Relaxed structures from a DFT study of Pt on In's site in InAl3P4 (P-43m)

They can include metastable forms and reference structures, such as a clean host or a free molecule. Learned potentials proposed many of the starting structures, and made any amorphous part.

A periodic cell (Al18In5P24Pt, charge +1), relaxed in r2SCAN:
48
Lattice="-5.5794 -5.5794 5.5794 -5.5794 5.5794 5.5794 -5.5794 0 -11.1589" pbc="T T T"
P -7.037 1.458 -7.04
Al -8.346 -2.816 -5.656
In -5.574 -0.01 -5.574
Al -8.311 2.832 -5.571
P -9.757 -4.29 -4.328
P -7.067 -1.48 -4.155
P -9.684 1.498 -4.161
P -12.591 -1.459 -4.141
Al -11.173 -2.869 -2.872
Al -11.116 2.901 -2.88
Al -13.864 0.048 -2.836
Al -8.373 0.004 -2.816
Al -5.557 2.778 -2.767
Al -2.819 -0.041 -2.738
P -7.059 -4.137 -1.492
P -9.687 -1.521 -1.528
P -12.543 1.518 -1.542
P -9.681 4.151 -1.473
P -4.2 -1.454 -1.444
P -15.213 -1.27 -1.387
P -7.042 1.444 -1.446
In -11.113 0.002 -0.079
Al -8.37 -2.813 -0.002
Al -8.366 2.795 0
In -5.619 0.001 0.068
P -12.534 -1.449 1.436
P -1.508 -1.244 1.369
P -9.694 1.445 1.443
P -9.684 -4.137 1.486
P -7.048 -1.518 1.521
P -4.194 1.514 1.535
P -7.052 4.161 1.468
Al -13.919 -0.047 2.733
Al -8.363 0.006 2.811
Al -2.867 0.049 2.828
Al -11.182 2.776 2.762
Al -5.572 -2.87 2.869
Al -5.623 2.895 2.867
P -9.671 -1.476 4.148
P -4.143 -1.465 4.131
P -7.052 1.499 4.159
P -6.993 -4.289 4.337
In -11.158 -0.002 5.565
In -5.575 0.025 5.574
Al -8.417 2.839 5.57
Pt -5.567 5.454 5.562
Al -8.395 -2.81 5.651
P -9.698 1.462 7.041

A periodic cell (Al18In5P24Pt, charge +1, atomic moments summing to 1.2 μB), relaxed in r2SCAN:
48
Lattice="-5.5794 -5.5794 5.5794 -5.5794 5.5794 5.5794 -5.5794 0 -11.1589" pbc="T T T"
Al -8.402 0.047 -8.335
P -7.075 1.49 -7.003
Al -8.381 -2.838 -5.618
In -5.611 -0.007 -5.57
Al -8.386 2.862 -5.542
P -9.768 -4.28 -4.185
P -12.605 -1.469 -4.13
P -7.075 -1.494 -4.137
P -9.706 1.48 -4.135
Al -11.186 -2.836 -2.804
Al -8.375 -0.003 -2.807
Al -2.813 -0.037 -2.816
Al -5.568 2.774 -2.782
Al -11.12 2.86 -2.821
P -7.03 -4.133 -1.46
P -9.693 -1.496 -1.496
P -4.158 -1.443 -1.469
P -7.04 1.44 -1.457
P -12.582 1.488 -1.507
P -15.335 -1.281 -1.399
P -9.698 4.14 -1.437
Al -8.368 -2.808 -0.003
In -11.133 -0.002 -0.042
In -5.599 -0.004 0.031
Al -8.367 2.777 -0.003
P -1.404 -1.276 1.394
P -7.036 4.143 1.427
P -9.705 -4.133 1.455
P -7.04 -1.495 1.489
P -12.575 -1.439 1.46
P -9.695 1.441 1.453
P -4.158 1.486 1.5
Al -5.553 -2.839 2.798
Al -13.92 -0.036 2.808
Al -8.36 -0.003 2.8
Al -11.17 2.774 2.775
Al -5.617 2.86 2.811
P -9.659 -1.496 4.128
P -4.128 -1.477 4.121
P -7.028 1.479 4.13
P -6.976 -4.281 4.188
Al -8.347 2.862 5.537
Pt -5.578 -5.571 5.578
Al -8.355 -2.836 5.615
In -11.119 -0.007 5.559
In -5.575 0.01 5.574
P -9.66 1.491 7
Al -8.335 0.045 8.328

A periodic cell (Al18In5P24Pt, charge +3), relaxed in r2SCAN:
48
Lattice="-5.5794 -5.5794 5.5794 -5.5794 5.5794 5.5794 -5.5794 0 -11.1589" pbc="T T T"
Al -8.38 0.086 -8.356
P -7.057 1.486 -6.999
Al -8.349 -2.772 -5.666
In -5.588 -0.011 -5.552
Al -8.371 2.808 -5.498
P -9.815 -4.237 -4.241
P -7.071 -1.495 -4.138
P -9.694 1.436 -4.124
Al -11.232 -2.775 -2.777
Al -2.813 -0.071 -2.806
Al -8.358 -0.025 -2.789
Al -11.071 2.81 -2.809
Al -5.57 2.76 -2.777
P -7.057 -4.137 -1.498
P -9.685 -1.508 -1.492
P -4.168 -1.452 -1.465
P -7.041 1.441 -1.456
P -12.589 1.494 -1.505
P -9.702 4.142 -1.444
P -15.389 -1.325 -1.346
In -11.132 -0.008 -0.052
Al -8.366 -2.829 -0.009
In -5.604 -0.005 0.028
Al -8.37 2.773 -0.01
P -1.366 -1.329 1.341
P -12.568 -1.45 1.446
P -9.696 1.439 1.439
P -7.037 4.145 1.424
P -9.681 -4.135 1.477
P -7.045 -1.505 1.472
P -4.155 1.496 1.491
Al -5.515 -2.78 2.762
Al -13.923 -0.073 2.786
Al -8.377 -0.028 2.768
Al -11.171 2.76 2.756
Al -5.675 2.81 2.79
P -9.665 -1.499 4.114
P -4.106 -1.439 4.09
P -7.049 1.436 4.112
P -6.935 -4.235 4.233
In -11.143 -0.016 5.529
Al -8.372 2.804 5.485
Pt -5.585 -5.564 5.579
In -5.578 0.014 5.57
Al -8.386 -2.772 5.652
P -9.689 1.484 6.989
P -7.054 -1.428 7.054
Al -8.363 0.087 8.341

A periodic cell (Al18In5P24Pt, charge -1), relaxed in r2SCAN:
48
Lattice="-5.5794 -5.5794 5.5794 -5.5794 5.5794 5.5794 -5.5794 0 -11.1589" pbc="T T T"
P -7.005 -1.196 -9.723
Al -8.427 0.005 -8.309
P -9.729 -1.514 -6.998
P -7.097 1.5 -7.005
Pt -11.149 -5.571 -5.576
Al -8.414 -2.908 -5.562
In -11.146 0.014 -5.577
In -5.636 0.005 -5.586
Al -8.399 2.935 -5.587
P -12.565 -1.508 -4.153
P -9.727 -4.351 -4.138
P -7.081 -1.489 -4.135
P -9.713 1.533 -4.142
Al -11.136 -2.901 -2.829
Al -5.586 -2.783 -2.786
Al -13.871 0.002 -2.84
Al -8.387 0.026 -2.821
Al -2.82 0.006 -2.835
Al -11.169 2.927 -2.832
P -9.691 -1.482 -1.498
P -4.144 -1.426 -1.47
P -7.036 1.45 -1.454
P -12.569 1.492 -1.504
P -6.989 -4.119 -1.415
P -15.292 -1.202 -1.427
P -9.689 4.146 -1.421
Al -8.358 -2.779 0.005
In -11.133 0.008 -0.037
In -5.583 0.006 0.043
Al -8.361 2.788 0.008
P -9.728 -4.117 1.427
P -7.029 4.15 1.43
P -7.025 -1.482 1.508
P -12.571 -1.42 1.481
P -9.687 1.448 1.47
P -4.153 1.491 1.513
Al -5.585 -2.904 2.841
Al -11.136 -2.785 2.797
Al -13.901 0.006 2.846
Al -8.331 0.025 2.832
Al -5.551 2.928 2.84
P -9.638 -1.491 4.142
P -6.999 -4.351 4.154
P -7.005 1.532 4.152
Al -8.307 -2.905 5.574
In -11.078 0.005 5.595
Al -8.316 2.934 5.6
P -9.621 1.501 7.018

A periodic cell (Al18In5P24Pt, charge -1, atomic moments summing to 1.2 μB), relaxed in r2SCAN:
48
Lattice="-5.5794 -5.5794 5.5794 -5.5794 5.5794 5.5794 -5.5794 0 -11.1589" pbc="T T T"
P -7.042 1.467 -7.031
Al -8.413 -2.842 -5.587
In -5.584 -0.001 -5.582
Al -8.381 2.848 -5.612
P -9.814 -4.253 -4.262
P -12.599 -1.459 -4.137
P -7.063 -1.47 -4.142
P -9.704 1.493 -4.142
Al -11.152 -2.853 -2.855
Al -5.59 -2.783 -2.798
Al -13.925 0.003 -2.81
Al -8.379 0.014 -2.81
Al -11.18 2.865 -2.842
Al -2.755 0.015 -2.738
P -7.049 -4.129 -1.476
P -9.699 -1.483 -1.495
P -4.137 -1.45 -1.455
P -12.6 1.484 -1.492
P -9.696 4.138 -1.467
P -15.273 -1.33 -1.437
P -7.034 1.452 -1.449
Al -8.368 -2.79 -0.001
In -11.156 -0.001 -0.045
In -5.578 -0.003 0.034
Al -8.367 2.803 -0.001
P -12.597 -1.445 1.448
P -1.453 -1.317 1.423
P -9.705 1.452 1.445
P -9.69 -4.128 1.473
P -7.036 -1.48 1.489
P -4.139 1.48 1.486
P -7.037 4.144 1.459
Al -13.983 0.014 2.732
Al -5.586 -2.854 2.85
Al -11.15 -2.782 2.792
Al -8.358 0.015 2.805
Al -2.808 0.003 2.803
Al -5.557 2.863 2.832
P -9.673 -1.472 4.135
P -4.134 -1.462 4.129
P -7.031 1.493 4.138
P -6.931 -4.25 4.259
Al -8.326 -2.84 5.585
In -11.146 0.002 5.572
In -5.576 0.006 5.574
Al -8.351 2.85 5.608
Pt -5.574 5.433 5.566
P -9.692 1.469 7.029

A periodic cell (Al18In5P24Pt, charge -3), relaxed in r2SCAN:
48
Lattice="-5.5794 -5.5794 5.5794 -5.5794 5.5794 5.5794 -5.5794 0 -11.1589" pbc="T T T"
Al -8.297 -0.05 -8.423
P -9.68 -1.455 -7.04
P -7.034 1.466 -7.043
Pt -11.147 -5.569 -5.581
In -11.146 -0.018 -5.578
In -5.577 0.018 -5.595
Al -8.42 2.841 -5.642
Al -8.432 -2.841 -5.532
P -9.794 -4.202 -4.207
P -12.501 4.227 -4.212
P -12.611 -1.451 -4.111
P -7.03 -1.443 -4.123
P -9.701 1.476 -4.121
Al -11.118 -2.84 -2.848
Al -5.571 -2.759 -2.768
Al -8.369 0.02 -2.794
Al -11.222 2.837 -2.834
Al -14 -0.051 -2.726
Al -2.709 0.065 -2.725
P -9.703 -1.443 -1.455
P -9.698 4.128 -1.468
P -7.031 -4.116 -1.447
P -15.371 -1.359 -1.361
P -4.084 -1.446 -1.448
P -12.629 1.461 -1.449
P -7.022 1.472 -1.447
Al -8.36 -2.761 0.007
In -11.177 0.009 -0.005
In -5.542 0.009 0.011
Al -8.361 2.823 0.007
P -9.69 -4.114 1.462
P -12.633 -1.443 1.458
P -7.016 -1.44 1.467
P -9.702 1.471 1.46
P -4.092 1.46 1.458
P -7.019 4.13 1.477
Al -14.01 0.066 2.735
Al -11.152 -2.759 2.78
Al -8.35 0.022 2.806
Al -5.498 2.836 2.844
Al -5.602 -2.838 2.859
P -9.687 -1.447 4.133
P -7.019 1.478 4.135
P -6.927 -4.2 4.217
Al -8.286 -2.839 5.545
In -11.139 0.018 5.603
Al -8.298 2.842 5.657
P -9.684 1.467 7.057

A periodic cell (Al18In5P24Pt, charge -2, atomic moments summing to 0.6 μB), relaxed in r2SCAN:
48
Lattice="-5.5794 -5.5794 5.5794 -5.5794 5.5794 5.5794 -5.5794 0 -11.1589" pbc="T T T"
P -6.969 -1.285 -9.754
Al -8.363 -0.027 -8.364
P -9.706 -1.486 -7.017
P -7.066 1.482 -7.025
In -11.146 -0.002 -5.577
In -5.607 0.01 -5.593
Al -8.408 2.887 -5.615
Al -8.419 -2.873 -5.545
P -9.754 -4.267 -4.167
P -12.588 -1.482 -4.135
P -7.056 -1.462 -4.128
P -9.708 1.506 -4.132
Al -11.125 -2.869 -2.837
Al -5.58 -2.773 -2.778
Al -13.934 -0.029 -2.785
Al -8.381 0.025 -2.806
Al -2.768 0.039 -2.779
Al -11.193 2.884 -2.831
P -9.698 -1.46 -1.475
P -4.118 -1.435 -1.46
P -12.6 1.477 -1.48
P -7.027 1.46 -1.452
P -7.009 -4.117 -1.427
P -15.327 -1.294 -1.402
P -9.689 4.139 -1.445
Al -8.36 -2.77 0.007
Pt -16.723 0.005 0.003
In -11.158 0.01 -0.021
In -5.562 0.009 0.029
Al -8.359 2.805 0.007
P -9.712 -4.118 1.443
P -7.019 -1.461 1.487
P -12.602 -1.432 1.47
P -9.695 1.46 1.463
P -4.122 1.474 1.49
P -7.027 4.144 1.454
Al -11.142 -2.771 2.789
Al -13.951 0.041 2.791
Al -8.339 0.025 2.817
Al -5.528 2.882 2.838
Al -5.593 -2.873 2.85
P -9.661 -1.466 4.137
P -7.012 1.505 4.143
P -6.967 -4.271 4.184
Al -8.3 -2.873 5.559
In -11.107 0.011 5.599
Al -8.31 2.887 5.625
P -9.651 1.482 7.037

A periodic cell (Al18In5P24Pt, atomic moments summing to 0.6 μB), relaxed in r2SCAN:
48
Lattice="-5.5794 -5.5794 5.5794 -5.5794 5.5794 5.5794 -5.5794 0 -11.1589" pbc="T T T"
P -7.077 1.486 -7.008
Al -8.408 -2.875 -5.605
In -5.614 -0.003 -5.572
Al -8.377 2.896 -5.582
P -9.795 -4.324 -4.23
P -12.576 -1.487 -4.158
P -7.088 -1.492 -4.147
P -9.713 1.521 -4.149
Al -11.166 -2.88 -2.84
Al -5.598 -2.795 -2.806
Al -8.389 0.014 -2.822
Al -2.797 -0.018 -2.787
Al -11.156 2.902 -2.831
P -7.034 -4.131 -1.464
P -9.696 -1.5 -1.511
P -4.165 -1.439 -1.468
P -15.254 -1.239 -1.464
P -7.042 1.441 -1.456
P -12.577 1.49 -1.517
P -9.694 4.146 -1.439
In -11.135 0 -0.054
Al -8.368 -2.798 -0.002
In -5.598 -0.002 0.045
Al -8.367 2.786 -0.001
P -7.039 4.152 1.432
P -9.703 -4.13 1.46
P -7.038 -1.498 1.506
P -12.57 -1.434 1.461
P -1.477 -1.227 1.451
P -9.696 1.442 1.453
P -4.162 1.488 1.511
Al -5.571 -2.881 2.835
Al -11.142 -2.795 2.8
Al -13.94 -0.018 2.782
Al -8.347 0.015 2.817
Al -5.581 2.9 2.821
Al -2.866 0.029 2.863
P -9.646 -1.495 4.138
P -4.156 -1.49 4.148
P -7.022 1.52 4.145
P -6.949 -4.324 4.23
Al -8.33 -2.874 5.601
In -11.117 -0.003 5.562
In -5.575 0.022 5.575
Al -8.356 2.896 5.578
Pt -5.574 5.424 5.57
P -9.659 1.486 7.005
Al -8.288 0.026 8.288

A periodic cell (Al18In5P24Pt, atomic moments summing to 1.7 μB), relaxed in r2SCAN:
48
Lattice="-5.5794 -5.5794 5.5794 -5.5794 5.5794 5.5794 -5.5794 0 -11.1589" pbc="T T T"
Al -8.344 0.018 -8.385
P -7.047 1.477 -7.024
Al -8.391 -2.808 -5.599
In -5.587 0 -5.576
Al -8.395 2.821 -5.57
P -9.788 -4.202 -4.212
P -7.052 -1.472 -4.132
P -9.701 1.454 -4.124
Al -11.172 -2.81 -2.817
Al -8.367 -0.006 -2.792
Al -2.765 -0.004 -2.765
Al -11.148 2.821 -2.821
Al -5.575 2.786 -2.789
P -7.045 -4.131 -1.475
P -9.699 -1.479 -1.476
P -4.13 -1.453 -1.457
P -7.033 1.449 -1.451
P -12.612 1.478 -1.482
P -9.702 4.132 -1.459
Al -8.367 -2.801 -0.003
In -11.158 -0.001 -0.031
In -5.575 0 0.021
Al -8.368 2.794 -0.002
P -1.378 -1.365 1.374
P -9.703 1.449 1.445
P -7.032 4.136 1.45
P -9.691 -4.131 1.468
P -7.033 -1.477 1.468
P -12.604 -1.45 1.45
P -4.126 1.477 1.478
Al -5.565 -2.811 2.809
Al -13.97 -0.004 2.758
Al -8.367 -0.006 2.785
Al -11.162 2.786 2.781
Al -5.591 2.822 2.814
P -9.681 -1.475 4.123
P -4.109 -1.45 4.106
P -7.035 1.453 4.12
P -6.95 -4.202 4.208
Pt -5.578 -5.578 5.578
Al -8.343 -2.809 5.595
In -11.145 -0.001 5.564
In -5.576 -0.001 5.575
Al -8.34 2.82 5.566
P -7.046 -1.444 7.046
P -9.691 1.476 7.019
Al -8.392 0.019 8.379
P -9.781 -1.364 9.781

A periodic cell (Al18In5P24Pt, charge +2, atomic moments summing to 0.6 μB), relaxed in r2SCAN:
48
Lattice="-5.5794 -5.5794 5.5794 -5.5794 5.5794 5.5794 -5.5794 0 -11.1589" pbc="T T T"
P -7.044 1.474 -7.017
Al -8.347 -2.791 -5.661
In -5.577 -0.01 -5.562
Al -8.338 2.819 -5.531
P -9.783 -4.255 -4.279
P -7.066 -1.486 -4.146
P -12.61 -1.444 -4.12
P -9.686 1.467 -4.14
Al -11.198 -2.818 -2.819
Al -2.813 -0.056 -2.769
Al -8.362 -0.01 -2.8
Al -13.905 0.067 -2.825
Al -11.09 2.85 -2.839
Al -5.563 2.771 -2.77
P -7.058 -4.136 -1.493
P -9.683 -1.511 -1.506
P -4.182 -1.453 -1.453
P -12.567 1.503 -1.519
P -9.69 4.145 -1.457
P -15.297 -1.298 -1.365
P -7.04 1.444 -1.45
In -11.118 0 -0.061
Al -8.367 -2.82 -0.002
In -5.612 -0.001 0.048
Al -8.367 2.784 -0.003
P -12.55 -1.447 1.443
P -1.437 -1.292 1.363
P -9.694 1.445 1.445
P -7.044 4.152 1.449
P -9.681 -4.136 1.485
P -7.048 -1.505 1.498
P -4.173 1.502 1.515
Al -5.543 -2.82 2.811
Al -13.922 -0.06 2.762
Al -8.374 -0.009 2.795
Al -2.828 0.068 2.818
Al -11.176 2.77 2.762
Al -5.648 2.851 2.831
P -9.67 -1.488 4.137
P -4.125 -1.45 4.111
P -7.048 1.467 4.136
P -6.964 -4.251 4.282
Al -8.392 2.822 5.528
In -11.153 -0.008 5.55
In -5.575 0.02 5.575
Pt -5.577 5.538 5.573
Al -8.391 -2.789 5.657
P -9.692 1.474 7.016

A periodic cell (Al36In11P48Pt, charge +1), relaxed in r2SCAN:
96
Lattice="5.5794 11.1589 5.5794 5.5794 5.5794 -11.1589 -5.5794 11.1589 -5.5794" pbc="T T T"
Al 0.046 14.038 -14.003
Al 2.788 11.161 -13.936
P 1.481 15.285 -12.591
P 4.101 23.789 -12.618
In -0.036 11.209 -11.163
In 0.009 16.737 -11.151
Al 2.787 19.527 -11.161
In 5.571 22.346 -11.153
Al 2.798 13.933 -11.146
P 4.129 9.666 -9.728
P 1.463 12.606 -9.688
P 7.035 12.616 -9.699
P -1.441 15.273 -9.696
P 4.114 15.29 -9.704
P 1.457 18.202 -9.7
P 6.99 18.229 -9.723
P 4.103 20.892 -9.713
Al 2.794 5.651 -8.415
Al 5.576 8.292 -8.423
Al -0.026 8.399 -8.353
Al 2.801 11.128 -8.375
Al 8.36 11.15 -8.376
Al 5.553 13.939 -8.382
Al 0.025 13.962 -8.355
Al 2.78 16.746 -8.362
Al 8.274 16.737 -8.421
Al 5.541 19.551 -8.37
Al 2.782 22.354 -8.385
Al -2.812 11.231 -8.323
P 7.031 9.657 -7.082
P 6.979 15.301 -7.054
P 4.124 23.849 -7.093
P 4.131 7.031 -7.035
P 1.467 9.692 -7.029
P -1.42 12.621 -7.017
P 4.108 12.613 -7.044
P 1.453 15.31 -7.003
P 9.647 18.046 -7.012
P 4.082 18.23 -7.026
P 1.445 20.898 -7.041
P 7.011 20.868 -7.028
Al 2.794 2.819 -5.593
In 0.003 5.596 -5.579
Al 2.808 8.37 -5.572
In 0.036 11.158 -5.563
In 5.602 11.167 -5.615
Al -2.793 13.895 -5.575
Al 2.79 13.956 -5.573
Al 8.377 14.026 -5.634
In 5.535 16.758 -5.59
Al 8.34 19.513 -5.588
Al 2.75 19.563 -5.562
Al -2.788 8.429 -5.516
In -0.01 16.767 -5.537
P 9.831 15.466 -4.291
P -4.116 12.381 -4.171
P 7.058 12.671 -4.154
P 1.49 7.015 -4.111
P -1.387 9.693 -4.092
P 4.15 9.718 -4.132
P 1.475 12.622 -4.11
P -1.473 15.257 -4.112
P 4.101 15.314 -4.118
P 6.988 18.22 -4.135
P 1.421 18.272 -4.052
P 4.074 20.899 -4.093
Al 2.802 5.547 -2.769
Al 0.047 8.346 -2.768
Al 5.584 8.376 -2.788
Al 2.809 11.16 -2.789
Al 0.016 13.952 -2.782
Al 5.572 13.973 -2.811
Al 2.772 16.772 -2.772
Al -2.712 11.117 -2.744
Al -0.051 19.628 -2.708
P -1.444 7.031 -1.451
P 4.126 7.038 -1.452
P -1.442 12.634 -1.45
P 4.123 12.642 -1.465
P 7.053 15.307 -1.501
P 1.45 4.085 -1.434
P 1.478 9.708 -1.445
P 1.447 15.312 -1.447
P 4.09 18.242 -1.435
P 1.352 21.038 -1.242
Pt -0.032 0.177 -0.036
In 0.006 5.569 0.006
Al 2.796 8.366 0.008
In -0.006 11.154 -0.009
In 5.561 11.176 -0.005
Al 2.777 13.96 -0.004
P 7.03 12.63 1.445
P 4.101 9.734 1.458
P 4.126 15.261 1.477
P 1.465 18.206 1.465
Al 5.572 13.908 2.814

A periodic cell (Al36In11P48Pt, charge -1, atomic moments summing to 1.2 μB), relaxed in r2SCAN:
96
Lattice="5.5794 11.1589 5.5794 5.5794 5.5794 -11.1589 -5.5794 11.1589 -5.5794" pbc="T T T"
Al 2.798 22.318 -13.937
P 1.448 15.287 -12.625
P 4.121 23.805 -12.613
Al 2.786 13.955 -11.171
In -0.001 16.752 -11.174
In 5.578 16.757 -11.158
Al 2.787 19.532 -11.171
In 5.576 22.348 -11.157
P 4.122 9.698 -9.708
P 1.463 12.619 -9.707
P 7.039 12.613 -9.696
P -1.448 15.288 -9.711
P 4.122 15.287 -9.71
P 1.46 18.201 -9.701
P 7.056 18.188 -9.675
P 4.127 20.864 -9.71
Al 5.582 8.302 -8.433
Al 2.789 11.148 -8.375
Al 0.005 13.953 -8.371
Al 5.581 13.954 -8.369
Al 2.79 16.738 -8.368
Al 5.589 19.535 -8.368
Al 2.791 22.318 -8.369
Al 8.358 22.316 -8.377
Al 5.546 25.177 -8.426
Al 8.416 16.743 -8.308
P 7.022 9.677 -7.067
P -1.452 12.626 -7.051
P 4.123 23.797 -7.061
P 4.105 7.042 -7.041
P 1.447 9.708 -7.029
P 4.117 12.617 -7.043
P 1.452 15.291 -7.027
P 7.028 15.283 -7.03
P 4.117 18.204 -7.043
P 7.057 20.847 -7.029
P 1.451 20.865 -7.03
P 9.808 18.066 -6.888
Al -2.815 8.416 -5.603
Al 2.787 8.369 -5.579
In -0.01 11.173 -5.579
In 5.594 11.16 -5.595
Al -2.837 13.886 -5.572
Al 2.79 13.95 -5.577
Al 8.399 14.006 -5.552
In -0.01 16.745 -5.558
In 5.582 16.751 -5.577
Al 2.789 19.529 -5.574
Al 8.406 19.474 -5.582
In 5.59 22.328 -5.607
P -4.245 12.483 -4.258
P 9.712 15.426 -4.167
P 1.456 7.035 -4.115
P -1.452 9.704 -4.127
P 4.128 9.709 -4.13
P 1.458 12.622 -4.115
P 7.048 12.624 -4.126
P -1.481 15.263 -4.131
P 4.125 15.284 -4.124
P 1.454 18.208 -4.101
P 7.026 18.202 -4.111
P 4.143 20.866 -4.147
Al 2.788 5.568 -2.785
Al -0.003 8.373 -2.788
Al 5.578 8.371 -2.787
Al -2.838 11.165 -2.847
Al 2.791 11.157 -2.787
Al 5.58 13.945 -2.785
Al -0.011 13.954 -2.787
Al 2.788 16.736 -2.783
Al 8.348 16.731 -2.785
Al 5.572 19.528 -2.79
Al 2.806 22.306 -2.797
Al 0.034 19.59 -2.738
P 1.456 4.115 -1.451
P -1.462 7.035 -1.464
P 4.116 7.04 -1.454
P -1.481 12.612 -1.481
P 4.113 12.62 -1.453
P 1.455 9.706 -1.448
P 1.448 15.284 -1.443
P 7.017 15.279 -1.436
P 4.111 18.198 -1.45
P 1.463 20.974 -1.424
In 0 5.574 -0.001
Al 2.794 8.377 0.016
In 5.579 11.17 0.015
Al 8.365 13.946 0.002
Al 2.788 13.951 0.019
In 5.56 16.73 0.021
Pt 0.011 22.175 -0.015
P 4.131 9.707 1.469
P 7.048 12.617 1.464
P 4.131 15.253 1.495
P 1.455 18.221 1.455
Al 5.572 13.877 2.859

A periodic cell (Al36In11P48Pt, charge -3), relaxed in r2SCAN:
96
Lattice="5.5794 11.1589 5.5794 5.5794 5.5794 -11.1589 -5.5794 11.1589 -5.5794" pbc="T T T"
P 1.449 15.275 -12.64
Al 2.773 13.951 -11.178
In -0.001 16.738 -11.194
Al 2.792 19.53 -11.173
P 4.127 9.679 -9.706
P 1.457 12.607 -9.704
P -1.449 15.281 -9.713
P 4.133 15.27 -9.716
P 1.46 18.189 -9.703
P 4.133 20.855 -9.709
Al 5.631 8.294 -8.437
Al 2.795 11.131 -8.383
Al -0.016 13.927 -8.364
Al 5.601 13.956 -8.356
Al 2.797 16.723 -8.374
Al -0.001 19.522 -8.368
Al 5.599 19.527 -8.368
Al 2.795 22.313 -8.364
Al 5.522 25.161 -8.438
P 4.116 7.032 -7.062
P 1.445 9.7 -7.029
P 7.027 9.694 -7.048
P -1.483 12.612 -7.043
P 4.121 12.609 -7.045
P 1.447 15.278 -7.037
P 7.064 15.271 -7.03
P 4.126 18.186 -7.042
P 1.454 20.855 -7.029
P 7.048 20.853 -7.026
P 4.115 23.781 -7.04
Al 2.794 8.348 -5.595
In -0.035 11.159 -5.581
In 5.603 11.162 -5.579
Al 2.792 13.942 -5.582
In 0 16.741 -5.558
In 5.616 16.734 -5.583
Al 2.804 19.521 -5.569
Al 8.436 19.453 -5.63
In 5.568 22.307 -5.596
Al -2.86 13.872 -5.528
Al 8.441 14.005 -5.519
P -4.224 12.51 -4.223
P 9.804 15.376 -4.223
P 1.454 7.028 -4.123
P -1.481 9.697 -4.132
P 4.123 9.698 -4.134
P 1.457 12.61 -4.12
P 7.045 12.616 -4.114
P -1.468 15.273 -4.134
P 4.133 15.275 -4.129
P 1.467 18.195 -4.117
P 7.062 18.183 -4.122
P 4.131 20.859 -4.118
Al -2.864 11.2 -2.864
Al 8.434 16.671 -2.856
Al 2.775 5.552 -2.784
Al -0.02 8.372 -2.807
Al 2.786 11.144 -2.784
Al 5.593 13.943 -2.778
Al -0.014 13.951 -2.789
Al -2.77 16.735 -2.771
Al 2.797 16.733 -2.788
Al 5.59 19.505 -2.811
Al 0.062 19.584 -2.722
Al 2.725 22.25 -2.726
P 1.452 4.099 -1.454
P -1.463 7.028 -1.464
P 4.114 7.03 -1.461
P -1.476 12.608 -1.476
P 4.119 12.608 -1.456
P -1.457 18.217 -1.46
P 4.12 18.201 -1.466
P 1.445 9.691 -1.448
P 1.453 15.275 -1.45
P 7.045 15.279 -1.45
P 1.359 20.954 -1.358
Al 2.722 19.582 -0.058
In -0.001 5.556 -0.002
Al 2.803 8.376 0.02
In 0.001 11.194 0
In 5.578 11.155 0.033
Al 2.793 13.948 0.017
Al 8.35 13.926 0.011
In 5.564 16.727 -0.014
In 0 16.768 -0.003
P 1.461 7.027 1.46
P 4.131 9.692 1.481
P 1.477 12.604 1.475
P 7.038 12.604 1.481
P 4.134 15.274 1.466
P 1.456 18.211 1.455
Al 2.772 16.73 2.77
Al 2.868 11.198 2.865
Al 5.529 13.873 2.855
P 4.222 12.516 4.221
Pt 5.578 11.158 5.574

A periodic cell (Al36In11P48Pt, charge -2, atomic moments summing to 0.6 μB), relaxed in r2SCAN:
96
Lattice="5.5794 11.1589 5.5794 5.5794 5.5794 -11.1589 -5.5794 11.1589 -5.5794" pbc="T T T"
P 1.379 18.016 -15.338
P 1.461 15.273 -12.611
Al 2.785 13.936 -11.163
In 0.003 16.739 -11.172
Al 2.793 19.535 -11.167
P 4.131 9.655 -9.709
P 1.467 12.596 -9.697
P -1.445 15.272 -9.708
P 4.127 15.271 -9.707
P 1.464 18.196 -9.698
P 4.13 20.872 -9.711
Al 5.617 8.271 -8.423
Al 2.802 11.116 -8.378
Al -0.002 13.929 -8.364
Al 5.589 13.944 -8.362
Al 2.794 16.728 -8.369
Al -0.002 19.523 -8.367
Al 5.59 19.537 -8.372
Al 2.794 22.327 -8.371
Al 5.543 25.19 -8.427
P 7.028 9.685 -7.056
P 4.123 23.798 -7.057
P 4.112 7.03 -7.037
P 1.45 9.693 -7.023
P -1.464 12.607 -7.044
P 4.119 12.602 -7.044
P 1.448 15.282 -7.03
P 7.039 15.28 -7.04
P 9.753 18.05 -6.972
P 4.12 18.199 -7.045
P 7.052 20.85 -7.029
P 1.452 20.865 -7.036
Al 2.793 8.352 -5.577
In -0.016 11.16 -5.575
In 5.61 11.166 -5.584
Al 2.791 13.943 -5.581
In -0.009 16.738 -5.551
In 5.596 16.743 -5.585
Al 8.418 19.439 -5.619
Al 2.792 19.529 -5.575
In 5.581 22.321 -5.608
Al -2.857 13.84 -5.536
Al 8.438 14.046 -5.536
P 9.784 15.45 -4.183
P 1.461 7.016 -4.111
P -1.454 9.693 -4.118
P 4.131 9.706 -4.131
P 1.459 12.617 -4.115
P 7.06 12.642 -4.128
P -1.484 15.258 -4.131
P 4.124 15.284 -4.13
P 1.453 18.211 -4.108
P 7.038 18.189 -4.115
P 4.139 20.862 -4.139
Al 2.779 5.535 -2.775
Al -0.006 8.357 -2.793
Al 2.789 11.15 -2.785
Al -2.81 11.168 -2.808
Al -0.01 13.956 -2.785
Al 5.586 13.951 -2.787
Al -2.773 16.741 -2.772
Al 2.79 16.744 -2.788
Al 8.385 16.706 -2.809
Al 5.579 19.517 -2.8
Al 2.77 22.277 -2.774
Al 0.046 19.615 -2.733
P -1.459 7.017 -1.458
P 4.114 7.022 -1.46
P 1.451 9.692 -1.452
P -1.46 12.617 -1.459
P 4.115 12.62 -1.461
P -1.455 18.239 -1.457
P 4.107 18.21 -1.456
P 1.447 4.072 -1.446
P 1.449 15.292 -1.45
P 7.025 15.281 -1.441
P 1.405 20.999 -1.39
In 0 5.542 0.001
Al 2.796 8.364 0.01
In -0.001 11.173 -0.001
In 5.573 11.163 0.016
Al 8.358 13.935 0.003
Al 2.787 13.957 0.011
In 5.554 16.736 0.003
In 0 16.782 -0.001
Al 2.739 19.604 -0.04
P 1.457 7.021 1.458
P 4.12 9.699 1.457
P 1.455 12.615 1.455
P 7.043 12.606 1.462
P 4.13 15.266 1.477
P 1.457 18.23 1.455
Al 2.813 11.181 2.811
Al 5.536 13.852 2.845
Al 2.772 16.735 2.773
Pt 5.581 11.16 5.559
